First-principles data

Si adatom on Ni/Si-terminated δ-Ni2Si(011), ideal cut, lowest-energy termination by PBEsol (remark: the same calculation in r2SCAN missed its lab check on pure metals' adatoms; a lower path may exist; may depend on the cell's size; this ideal face wouldn't be stable in equilibrium) → migration barrier (along [100]) 0.68 eV, activation energy of diffusion, formation plus migration (along [100], stoichiometric crystal at 300 °C) 1.02 eV, migration barrier (across [100]) 0.62 eV, activation energy of diffusion, formation plus migration (across [100], stoichiometric crystal at 300 °C) 0.96 eV
Ni2Al3 (space group P-3m1), Ag migration by the vacancy mechanism, on Ni's site, paired with a vacancy of Ni by r²SCAN (remark: not checked against measurements; the whole cell distorts, so it may depend on the cell's size; an upper bound; activation energies built on it missed their lab check) → migration barrier (along [001]) 2.87 eV, upper bound on the migration barrier (in all three dimensions) 2.99 eV, top of the highest hop in which the guest moves (above the lowest guest-vacancy pair) 2.25 eV
Ti5Si3 (space group P6_3/mcm, #193), vacancy-assisted Cd migration, on Ti's site, paired with a vacancy of Ti by PBEsol on r2SCAN geometries (remark: not checked against measurements; an upper bound; activation energies built on it missed their lab check) → migration barrier (along [001]) 2.75 eV, upper bound on the migration barrier (in all three dimensions) 3.54 eV, top of the highest hop in which the guest moves (above the lowest guest-vacancy pair) 1.21 eV
diffusion of the pair of substitutional P and a vacancy on Al sites along the Σ5 (310)[001] symmetric tilt grain boundary in CsCl-type IrAl by r²SCAN (remark: not checked against measurements; a path might leave an antisite behind) → migration barrier (along [1-30]) 4.26 eV, migration barrier in the easiest direction minus the bulk's -1.09 eV, migration barrier in the easiest direction minus the bulk's, plus the segregation energy -2.81 eV
WC (space group P-6m2, #187), vacancy-assisted Fe migration, on C's site, paired with a vacancy of C by optB86b-vdW on r2SCAN geometries (remark: not checked against measurements; an upper bound; a lower path may be missing; activation energies built on it missed their lab check) → migration barrier (within the (001) plane) 3.29 eV, top of the highest hop in which the guest moves (above the lowest guest-vacancy pair) 1.45 eV
WSi2 (space group I4/mmm, #139), migration of the vanadium interstitial by optB86b-vdW on r2SCAN geometries (remark: not checked against measurements) → migration barrier (within the (001) plane) 0.92 eV, migration barrier (in all three dimensions) 1.92 eV
diffusion of the pair of substitutional B and a vacancy on Si sites along the (112)[1-10] symmetric tilt grain boundary in C11b MoSi2 by PBEsol (remark: not checked against measurements) → migration barrier (along [1-10]) 2.26 eV, migration barrier (along [11-1]) 2.53 eV, migration barrier in the easiest direction minus the bulk's 1.64 eV, migration barrier in the easiest direction minus the bulk's, plus the segregation energy -1.59 eV
AlRh (space group Pm-3m, #221), vacancy-assisted Cu migration, on Rh's site, paired with a vacancy of Rh by RPBE on r2SCAN geometries (remark: not checked against measurements; an upper bound; activation energies built on it missed their lab check) → migration barrier (in all three dimensions) 3.12 eV, top of the highest hop in which the guest moves (above the lowest guest-vacancy pair) 2.11 eV
Hf (space group P6_3/mmc, #194), vacancy-assisted Pt migration, on Hf's site, paired with a vacancy of Hf by RPBE on r2SCAN geometries (remark: not checked against measurements) → migration barrier (within the (001) plane) 0.74 eV, upper bound on the migration barrier (in all three dimensions) 0.81 eV, top of the highest hop in which the guest moves (above the lowest guest-vacancy pair) 0.74 eV, solute-vacancy binding energy (positive if they attract) 0.15 eV
diffusion of the pair of substitutional Cu and a vacancy on Si sites along the Σ11 (113)[1-10] symmetric tilt grain boundary in fluorite CoSi2 by RPBE (remark: not checked against measurements; a lower path may exist) → migration barrier (along [33-2]) 2.18 eV
Ti2N (space group P4_2/mnm, #136), migration of the Pd interstitial by RPBE on r2SCAN geometries (remark: not checked against measurements) → migration barrier (along [001]) 0.53 eV, migration barrier (in all three dimensions) 2.15 eV, solution energy at the highest saddle (against bulk Pd) 4.21 eV
TiRu (space group Pm-3m, #221), vacancy-assisted Fe migration, on Ru's site, paired with a vacancy of Ru by r²SCAN (remark: not checked against measurements; an upper bound; activation energies built on it missed their lab check) → migration barrier (in all three dimensions) 4.26 eV, top of the highest hop in which the guest moves (above the lowest guest-vacancy pair) 3.21 eV
AlTi2N (space group P6_3/mmc, #194), vacancy-assisted Pd migration, on Al's site, paired with a vacancy of Al by RPBE on r2SCAN geometries (remark: not checked against measurements; activation energies built on it missed their lab check) → migration barrier (within the (001) plane) 0.75 eV, top of the highest hop in which the guest moves (above the lowest guest-vacancy pair) 0.63 eV
Ta (space group Im-3m, #229), vacancy-assisted La migration, on Ta's site, paired with a vacancy of Ta by RPBE on r2SCAN geometries (remark: not checked against measurements) → migration barrier (in all three dimensions) 1.43 eV, top of the highest hop in which the guest moves (above the lowest guest-vacancy pair) 1.43 eV, solute-vacancy binding energy (positive if they attract) 1.39 eV
MoN (space group Pnma), Rh migration by the vacancy mechanism, on Mo's site, paired with a vacancy of Mo, axes b < c < a by optB86b-vdW on r2SCAN geometries (remark: not checked against measurements; the perfect host can distort, which makes this less sure; activation energies built on it missed their lab check) → migration barrier (along [010]) 2.91 eV, upper bound on the migration barrier (within the (100) plane) 3.15 eV, upper bound on the migration barrier (in all three dimensions) 3.16 eV, top of the highest hop in which the guest moves (above the lowest guest-vacancy pair) 1.66 eV